Crystal  Space group  Case  experiment  Method  Remark  Result
Y2AgSe(001) surface  Cmcm  8.3 Å thick  -  hybrid DFT (HSE06)  -  calculated band-gap energy 0.00 eV
Ga5Sb3Se3  Pmm2  -  -  hybrid DFT (HSE06)  -  density 5.065 g/cm^3; average nearest-neighbor distance ⟨d_NN⟩ 2.480 Å; lattice parameter a 4.166 Å; lattice parameter b 12.43 Å; c 6.017 Å; mean Sb–neighbor distance (4 nearest neighbors) 2.632 Å
Ta4TiC5  Immm  -  -  MACE-MPA-0 (machine-learned potential)  -  E_form -0.73 eV per atom
Co2NiAl(100) surface  I-4m2  3.6 Å thick  -  DFT (LDA)  -  vacuum work function 4.79 eV
Li2PdBr6  P-31m  isolated sheet, N = 4 layers  -  HSEsol  -  ionisation energy 7.90 eV
Hf5SSe9  Cm  isolated sheet, N = 2 layers  -  HSE06+D3(BJ)  -  calculated smallest direct gap 1.403 eV
CaInGe  P63/mmc  -  -  HISS  -  compression modulus 47 GPa
AgP3O8  C2/m  Pt substituting for Ag, 1 in 4  -  hybrid DFT (HSE06)  doubtful: two programs disagree under PBEsol  maximum site-projected spin moment 0.551 Bohr magnetons
Mn2FeAl3  P4/mmm  Tl_Al (13-fold site), 1 out of 12  -  SevenNet-l3i5 (machine-learned potential)  -  substitutional energy 2.78 eV
gupeiite (Fe3Si)  -  Hf_Fe (next to 4 Fe and 4 Si), 1 out of 24  -  r2SCAN+rVV10  -  substitutional energy 0.70 eV
Ti2Co3Al2(11-20) surface  R3m  6.9 Å thick  -  DFT (r2SCAN)  doubtful: two programs disagree under PBEsol  spin polarisation near the Fermi level -9.06 %
Ti2Fe3Sb2(11-20) surface  R3m  8.3 Å thick  -  hybrid DFT (HSE06)  -  calculated band-gap energy 0.46 eV
Ir2Ni  -  (001)-oriented film, slab thickness ca. 12 Å, Miller indices {110} in the underlying cubic lattice, Cu substitution at the outermost Ir positions  -  rev-vdW-DF2  -  electronic density of states near the Fermi level (within about 0.2 eV) 1.261 states/eV per atom
SrYAuSe3(010) surface  P21/m  4.1 Å thick  -  GAM  -  conduction band minimum below the vacuum level 3.55 eV
MgY2AlN  P4/mmm  neutral Mg vacancy, 30-atom cell, from the pure elements  -  DFT (r2SCAN)  -  defect formation enthalpy ΔH_f 1.98 eV
Ca3Ag4Al7  P-1  V_Ca^0 (17-fold site), 28-atom supercell, referenced to the pure elements  -  DFT (PBEsol)  -  defect formation enthalpy ΔH_f 2.59 eV
LaSc2Al2(100) surface  P4/mbm  8.5 Å thick  -  GAM  doubtful: it includes the strain energy of another functional's geometry  surface energy γ 1.73 J m-2
MnRhNiAl(110) surface  F-43m  4.1 Å thick  -  DFT (r2SCAN)  doubtful: it includes the strain energy of another functional's geometry  surface energy γ 1.95 J m-2
Sc2PbZrO6  Pmn21  F_O (site 1 of 4), 1 out of 24  -  DFT (PBEsol)  -  net spin magnetisation per cell 1 Bohr magnetons; maximum site-projected spin moment 0.167 Bohr magnetons
NiCu3Al  Cm  -  -  MACE-MPA-0 (machine-learned potential)  -  atomic volume 12.4 Å³ per atom
WMoRu5Ir  Amm2  -  -  hybrid DFT (HSE06)  -  electronic density of states near the Fermi level (within about 0.4 eV) 0.625 states/eV per atom
BaSnO3  Imma  -  BaSnO3 (cubic perovskite, Pm-3m): band gap 3.0 eV (indirect, approximate)  hybrid DFT (HSE06)  doubtful  calculated largest eigenvalue gap in the neighborhood of the Fermi level 2.602 eV; calculated ε(lowest unoccupied) − ε(highest occupied) 2.602 eV
TiBr2  C2/m  isolated sheet, N = 4 layers  -  rVV10  -  ionisation energy 4.46 eV
Nb4W2Mo3  P-3m1  -  -  HISS  -  electronic density of states near the Fermi level (within about 0.2 eV) 0.489 states/eV per atom
LiYbCu2P2  P-3m1  P_Cu^0, simulation box of 24 atoms  -  DFT (r2SCAN)  -  mean outward NN displacement Δr around the defect -0.050 Å; maximum displacement of a host atom from its unrelaxed position 0.226 Å
CrHfAs2  P-3m1  Ta_Hf, 1 out of 8  -  DFT (r2SCAN)  -  lattice parameter a 3.694 Å; c 6.203 Å; avg. dopant–NN distance (8 neighbors) 2.782 Å; volumetric strain based on volume per atom -0.858 %
HfNi2Si2  I4/mmm  Bi_Ni, 25% Bi doping  -  DFT (r2SCAN)  -  avg. dopant–NN distance (4 neighbors) 2.851 Å; volumetric strain based on volume per atom 19.55 %
tetragonal PbTiO3  -  Mg_Ti, 1 out of 8  -  DFT (PBEsol)  -  substitutional energy 5.22 eV
Y2NiSi2  C2/m  -  -  hybrid DFT (HSE06)  -  calculated band-gap energy 0.00 eV
La2NiGaSi2  Imm2  -  -  hybrid DFT (HSE06)  -  electronic density of states near the Fermi level (within about 0.2 eV) 0.371 states/eV per atom
LiBa3SrB3N6  R-3m  -  -  hybrid DFT (HSE06)  -  atomic volume 16.5 Å³ per atom
Mg5Sc4(110) surface  I4/mmm  13.3 Å thick  -  DFT (r2SCAN)  -  electronic density of states near the Fermi level (within about 0.2 eV) 1.134 states/eV per atom